According to PET-OMat-S+D3(BJ) (machine-learned potential), Na3Cl2Br (space group Immm, No. 71) has a compression modulus of 26 GPa.
At the PET-OMat-S+D3(BJ) (machine-learned potential) level, Ti2N2ClBr (space group Pmm2, No. 25) shows a compression modulus of 47 GPa.